Compound & Space group & System & Method & Remark & Result \\
\hline
monoclinic hafnium(IV) oxide & #14 & native O interstitial, μ_tot(q = 0) = 0 μB, μ_tot(q = -1) = 1 μB & HISS & a lower electronic state was found; one charge is never the lowest (negative U); one vibration describes it poorly; such barriers missed their lab check, and real ones can be far lower & classical capture barrier from the configuration-coordinate curves (electron capture at charge 0) 0.13 eV \\
the gas-phase reaction Al(CH3CH(CH3)O)(CH3)2 + Si(OH)2(OSiH3)2 → Al(OSi(OH)(OSiH3)2)(CH3)2 + CH3CH(CH3)OH & - & second reactant: a molecular model of a geminal silanol; surface modeled: silica & ωB97X-D3(BJ) & - & H-O distance (new bond in the second product) 0.96 Å; H-O Mayer bond order (new bond in the second product) 0.98 \\